compound, space group, case, functional, remark, result
calcium nickel silicide CaNiSi3, I4mm, "(100) facet, t_film = 4.0 Å", BEEF-vdW, doubtful, electronic DOS in a window of about ±0.2 eV centered on the Fermi energy 0.583 states/eV per atom
CdZn2SeTe2, I-4m2, "(100) surface, 10.7 Å film", LDA, -, ionization potential (IP) 5.4 eV
Ag2Cr2SbS6, C2/m, "(010) facet, t_film = 16.1 Å", HSE06, -, surface energy per unit area 0.5 J/m²
magnesium zirconium oxide MgZr3O, Pm-3m, "N_O center, sublattice concentration 1/8", PBEsol, -, energy of substitution 1.3 eV